First-principles data

h-boron nitride, F_N center, Δμ_i = 0 for all elements, relative to the elemental phases; rev-vdW-DF2 with HSE06 band edges (remark: not checked against measurements); formation energy with Fermi level in mid gap: 2.99 eV; most stable charge with Fermi level in mid gap: 0.00 e
sphalerite zinc(II) selenide, Mo_i center, Δμ_i = 0 for all elements, relative to the elemental phases; r2SCAN with HSE06 band edges (remark: a lower state may be missing; not checked against measurements); formation energy with Fermi level in mid gap: 3.89 eV; most stable charge with Fermi level in mid gap: 2 e
monoclinic YAl3N4 (space group Cm), Si_Y center, ordered alloy, chemical potentials referenced to the elemental phases; HSE06 (remark: a hybrid suits this metal reservoir poorly; not checked against measurements); formation energy with Fermi level in mid gap: -1.51 eV; most stable charge with Fermi level in mid gap: 1 e; formation energy with Fermi level at valence band top (charge +1): -3.38 eV
rutile magnesium difluoride, N_F center, Δμ_i = 0 for all elements, relative to the elemental phases; rev-vdW-DF2 with HSE06 band edges (remark: not checked against measurements); formation energy with Fermi level in mid gap: 8.68 eV; most stable charge with Fermi level in mid gap: 0.00 e